{"formula": "beta-Ga2O3", "case": "carbon at the oxygen position, charge -1, spin 1/2, on the O site with 3 Ga at a mean 1.87 Å, about Cs symmetry, nucleus: Ga with 4 O at 1.84 to 1.85 Å, 3.36 Å from the atom with the most spin, mean of 2 alike", "xc": "HSE06", "remark": "the sign means little, as η is near 1", "⁶⁹Ga quadrupole coupling constant [MHz]": -12.1, "quadrupole asymmetry parameter": 0.98}
{"formula": "wurtzite GaN", "sg": "P6_3mc, hexagonal", "case": "beryllium at the gallium position complexed with phosphorus at the nitrogen position, charge 0, spin 1/2, about Cs symmetry, nucleus: Ga with 4 N at 1.97 to 1.98 Å, 3.14 Å from the atom with the most spin", "xc": "PBEsol on HSE06 geometries", "⁶⁹Ga quadrupole coupling constant [MHz]": 6.60, "net unpaired spin inside the atomic Voronoi polyhedron [electrons]": 0.000}